Computed values

B2 Fe5 Ti1 (No. 71) by PET-OMat-S (machine-learned potential) (remark: without LO-TO splitting) => maximum zone-center phonon frequency (no LO-TO splitting) 580 cm⁻¹
Co1 Mo1 W1 (No. 156) by DFT-PBEsol => E_f 0.32 eV per atom